[r2SCAN + SOC] MnCuAl2 [P4/mmm]: magnetocrystalline anisotropy constant = 0.065 MJ/m³, magnetocrystalline anisotropy energy = 0.021 meV per magnetic atom
[r2SCAN + SOC] Ni₅Pt₆Ge [Immm, no. 71]: magnetocrystalline anisotropy constant = 0.17 MJ/m³, magnetocrystalline anisotropy energy = 0.034 meV per magnetic atom
[r2SCAN + SOC] NaFeF₆ [P4₂nm, no. 102]: magnetocrystalline anisotropy constant = -0.0071 MJ/m³, magnetocrystalline anisotropy energy = -0.0051 meV per magnetic atom
[r2SCAN + SOC] FeNi₆Ag [P4/mmm, no. 123]: magnetocrystalline anisotropy constant = -0.013 MJ/m³, magnetocrystalline anisotropy energy = -0.0010 meV per magnetic atom
[r2SCAN + SOC] Sc₅Fe₂Au [I4/mcm, no. 140]: magnetocrystalline anisotropy constant = -2.32 MJ/m³, magnetocrystalline anisotropy energy = -1.2 meV per magnetic atom
[r2SCAN + SOC] YCo₄Si [Cmmm, no. 65]: magnetocrystalline anisotropy constant = 0.085 MJ/m³, magnetocrystalline anisotropy energy = 0.011 meV per magnetic atom
[r2SCAN + SOC] Y₂Co₃Ni [R3̄m, no. 166]: magnetocrystalline anisotropy constant = 0.30 MJ/m³, magnetocrystalline anisotropy energy = 0.058 meV per magnetic atom, μ₀H_a = 1.9 T, hardness parameter κ = 1.59, upper bound on (BH)_max = 30 kJ/m³
[r2SCAN + SOC] Zr8Fe3Cu [C222]: magnetocrystalline anisotropy constant = 0.082 MJ/m³, magnetocrystalline anisotropy energy = 0.039 meV per magnetic atom, μ₀H_a = 0.95 T, hardness parameter κ = 1.48, upper bound on (BH)_max = 9 kJ/m³
[r2SCAN + SOC] MnRhIr6 [P4/mmm]: magnetocrystalline anisotropy constant = -8.33 MJ/m³, magnetocrystalline anisotropy energy = -5.8 meV per magnetic atom
[r2SCAN + SOC] Cr₃Rh₄Ga [I4/mmm, no. 139]: magnetocrystalline anisotropy constant = -2.70 MJ/m³, magnetocrystalline anisotropy energy = -0.61 meV per magnetic atom
[r2SCAN + SOC] MgMn₆P₄ [P6̄m2, no. 187]: magnetocrystalline anisotropy constant = 0.030 MJ/m³, magnetocrystalline anisotropy energy = 0.0044 meV per magnetic atom
[r2SCAN + SOC] Rb₃GdV₂O₈ [P3̄m1, no. 164]: magnetocrystalline anisotropy constant = -0.018 MJ/m³, magnetocrystalline anisotropy energy = -0.028 meV per magnetic atom
[r2SCAN + SOC] CoNi [C2, no. 5]: magnetocrystalline anisotropy constant = 0.24 MJ/m³, magnetocrystalline anisotropy energy = 0.016 meV per magnetic atom, μ₀H_a = 0.42 T, hardness parameter κ = 0.38, upper bound on (BH)_max = 335 kJ/m³; vs measured: Co0.5Ni0.5 (alloy, Fm-3m): magnetic anisotropy constant = -0.0108 MJ/m³ (293 K, K1; composition in %)
[r2SCAN + SOC] Heusler Co₂TiAl [Fm3̄m, no. 225]: magnetocrystalline anisotropy constant = -0.58 MJ/m³, magnetocrystalline anisotropy energy = -0.089 meV per magnetic atom
[r2SCAN + SOC] Ca₂MgMn₂O₈·2H₂O [P1̄, no. 2]: magnetocrystalline anisotropy constant = 0.0094 MJ/m³, magnetocrystalline anisotropy energy = 0.0057 meV per magnetic atom
[r2SCAN + SOC] ScTiCoRu [P4mm]: magnetocrystalline anisotropy constant = -0.070 MJ/m³, magnetocrystalline anisotropy energy = -0.026 meV per magnetic atom
[r2SCAN + SOC] K₂CuCrS₄ [Fddd, no. 70]: magnetocrystalline anisotropy constant = 0.0037 MJ/m³, magnetocrystalline anisotropy energy = 0.0043 meV per magnetic atom
[r2SCAN + SOC] Ce₂Co₁₅Al₂ [R3̄m, no. 166]: magnetocrystalline anisotropy constant = 0.86 MJ/m³, magnetocrystalline anisotropy energy = 0.078 meV per magnetic atom, μ₀H_a = 2.1 T, hardness parameter κ = 1.01, upper bound on (BH)_max = 210 kJ/m³
[r2SCAN + SOC] Mn(C₃H₆O)₂(SCN)₂ [P1̄, no. 2]: magnetocrystalline anisotropy constant = 0.0043 MJ/m³, magnetocrystalline anisotropy energy = 0.0082 meV per magnetic atom
[r2SCAN + SOC] Co6AlSi [P4/mmm]: magnetocrystalline anisotropy constant = 0.16 MJ/m³, magnetocrystalline anisotropy energy = 0.015 meV per magnetic atom, μ₀H_a = 0.33 T, hardness parameter κ = 0.37, upper bound on (BH)_max = 231 kJ/m³
[r2SCAN + SOC] MgCoNiGa [F4̄3m, no. 216]: magnetocrystalline anisotropy constant = 0.14 MJ/m³, magnetocrystalline anisotropy energy = 0.043 meV per magnetic atom
[r2SCAN + SOC] RbTl2VCl5 [Immm]: magnetocrystalline anisotropy constant = 0.0046 MJ/m³, magnetocrystalline anisotropy energy = 0.0075 meV per magnetic atom
[r2SCAN + SOC] Co2SbAs [Pmmn]: magnetocrystalline anisotropy constant = 0.30 MJ/m³, magnetocrystalline anisotropy energy = 0.056 meV per magnetic atom
[r2SCAN + SOC] ScRh₄PdGa₂ [P4/mmm, no. 123]: magnetocrystalline anisotropy constant = 0.35 MJ/m³, magnetocrystalline anisotropy energy = 0.050 meV per magnetic atom
[r2SCAN + SOC] MnPt₂Te₆ [C2/m, no. 12]: magnetocrystalline anisotropy constant = 0.79 MJ/m³, magnetocrystalline anisotropy energy = 1.2 meV per magnetic atom
[r2SCAN + SOC] Cr3CoAs4 [P2/m]: magnetocrystalline anisotropy constant = 0.10 MJ/m³, magnetocrystalline anisotropy energy = 0.020 meV per magnetic atom, μ₀H_a = 0.73 T, hardness parameter κ = 1.03, upper bound on (BH)_max = 24 kJ/m³
[r2SCAN + SOC] V₂OF₄ [C2/c, no. 15]: magnetocrystalline anisotropy constant = 0.065 MJ/m³, magnetocrystalline anisotropy energy = 0.017 meV per magnetic atom
[r2SCAN + SOC] K₂ScCrS₄ [P2/m, no. 10]: magnetocrystalline anisotropy constant = 0.010 MJ/m³, magnetocrystalline anisotropy energy = 0.011 meV per magnetic atom
[r2SCAN + SOC] RhPt₂Ag [R3̄m, no. 166]: magnetocrystalline anisotropy constant = 6.12 MJ/m³, magnetocrystalline anisotropy energy = 2.3 meV per magnetic atom, μ₀H_a = 59 T, hardness parameter κ = 10.69, upper bound on (BH)_max = 13 kJ/m³
[r2SCAN + SOC] MgMnF₆ [P3̄1c, no. 163]: magnetocrystalline anisotropy constant = -0.11 MJ/m³, magnetocrystalline anisotropy energy = -0.063 meV per magnetic atom
[r2SCAN + SOC] MnRu₃Si₂ [P4/mmm, no. 123]: magnetocrystalline anisotropy constant = 0.088 MJ/m³, magnetocrystalline anisotropy energy = 0.042 meV per magnetic atom
[r2SCAN + SOC] FeRu₃Si₂ [P4/mmm, no. 123]: magnetocrystalline anisotropy constant = 0.69 MJ/m³, magnetocrystalline anisotropy energy = 0.33 meV per magnetic atom